{"compound": "CdNd5Te4", "space_group": "I4/m, tetragonal", "method": "r2SCAN+rVV10", "ΔEf [eV/atom]": -1.4}
{"compound": "Pb4O7", "space_group": "P-1, triclinic", "method": "hybrid DFT (HSE06)", "calculated minimum direct band gap [eV]": 2.14, "theoretical density [g/cm³]": 7.91}
{"compound": "GaK3As2", "space_group": "Ibam, orthorhombic", "method": "HSE06+D3", "ΔEf [eV/atom]": -0.6}
{"compound": "TlNaTe2", "space_group": "I-42d, tetragonal", "method": "r2SCAN+rVV10", "theoretical density [g/cm³]": 5.17, "atomisation energy per atom [eV/atom]": 2.59}
{"compound": "Lu2Se3", "space_group": "Ia-3, cubic", "method": "DFT (r2SCAN)", "ΔEf [eV/atom]": -2.1}
{"compound": "GaBiO3", "space_group": "R-3c, rhombohedral", "method": "DFT (r2SCAN)", "atomic volume [Å³ per atom]": 12}
{"compound": "Be3Cu", "space_group": "R3m, rhombohedral", "method": "DFT (r2SCAN)", "net magnetic moment μ [μB per atom]": 0.0}
{"compound": "Ti12O23", "space_group": "C2/m", "method": "DFT-PBEsol", "net magnetic moment μ [μB per atom]": 0.0}
{"compound": "Cu2Ti2Sc2C3(0001) slab", "space_group": "P-3m1, trigonal", "system": "sites: 1", "method": "RPA, on RPBE's structures", "H adsorption energy (RPA) [eV]": -0.08}
{"compound": "Pt6Cu5AgO12", "space_group": "P2/m, monoclinic", "method": "DFT (r2SCAN)", "bulk modulus [GPa]": 175}
{"compound": "MoO3-II", "space_group": "P2_1/m, monoclinic", "measured": "MoO3 (Pnma): band gap = 3.1 eV (n-type)", "method": "hybrid DFT (HSE06)", "calculated band gap [eV]": 3.1}
{"compound": "Sc4GeSe3", "space_group": "I4/mmm, tetragonal", "method": "r2SCAN+rVV10", "modulus of rigidity [GPa]": 58, "Young's modulus [GPa]": 142}
{"compound": "beta-YF3", "method": "DFT (r2SCAN)", "net magnetic moment μ [μB per atom]": 0.0}
{"compound": "Y2Se3", "space_group": "Ia-3, cubic", "measured": "Y2Se3 (Fddd): density = 5.13 g/cm³", "method": "DFT (r2SCAN)", "theoretical density [g/cm³]": 4.73, "signed distance to the hull of all other phases (positive above) [meV/atom]": 17, "atomisation energy per atom [eV/atom]": 5.35}
{"compound": "Ca3N2", "space_group": "P-1, triclinic", "measured": "Ca3N2 (α, anti-bixbyite, Ia-3): band gap = 1.55 eV", "method": "hybrid DFT (HSE06)", "calculated band gap [eV]": 1.1}
{"compound": "alpha′-V2NaO5", "method": "DFT (r2SCAN)", "net magnetic moment μ [μB per atom]": 0.0}